Simulation summary

TaIrCo4 in F-43m, +1.5% biaxial strain in the (001) plane, other dimensions held by LDA -> magnetization M 0.68 μB per atom
Ba4CoCuSi6 in Fmm2 by PBEsol -> bulk modulus B 60 GPa
Fe5CoSi2 in P-4m2 by SOGGA11 -> DOS within ~0.2 eV of EF 0.654 states/eV per atom, spin polarization near the Fermi level 9.67 %, maximum local spin moment 2.578 μB
Cd4Hg2SeSTe4 in C222, -0.5% biaxial strain in the (001) plane by r2SCAN -> E(ε) − E(0) 0.263 meV/atom, avg. in-plane stress (+ = tension) -0.204 GPa
C7H5NO5 in P-1, +1.5% biaxial strain in the (001) plane by HSE06+BSE -> binding energy of the lowest Q = 0 exciton 2.900 eV, spectral position of the lowest-energy bright exciton 2.518 eV
ScGeBiTe4, isolated sheet, biaxial in-plane strain ε = +3% by HSEsol (remark: doubtful) -> electron affinity (EA) 5.26 eV
Cd2GeSiN4 in I-42m by HSE06 -> calculated smallest direct gap 1.892 eV
LiAgScAlSe4 in Aem2 by HSE06 -> calculated energy band gap 1.59 eV
Ti4IrRh3As4 in P-43m by MN15-L -> calculated energy band gap 1.14 eV
O (oxygen) in C2/m, at 3 GPa by r2SCAN+D3(BJ) -> largest O–ligand distance in the first coordination shell 1.221 angstrom, volume strain εV -11.19 %
Ga4As3Bi in P-43m by LDA -> bulk modulus B 66 GPa
BiAlF6 in R-3 by PBEsol (remark: doubtful: two programs disagree under PBEsol) -> extinction coefficient k at 193 nm 0.829
Ga4BN2As3 in R3m by r2SCAN -> mass density 5.313 g cm⁻³, mean nearest-neighbour distance 2.095 angstrom, unit-cell edge length a 3.636 angstrom, c lattice constant 44.43 angstrom, average distance from the As site to its first coordination shell 2.326 angstrom
Mo2GaC in C2/m by MACE-MPA-0 (machine-learned potential) -> bulk modulus B 160 GPa
Mg2Ga in C2/m by mBEEF -> DOS within ~0.2 eV of EF 0.330 states/eV per atom
B4N2AsSb in P-4m2 by r2SCAN -> formation energy from the elements 0.39 eV per atom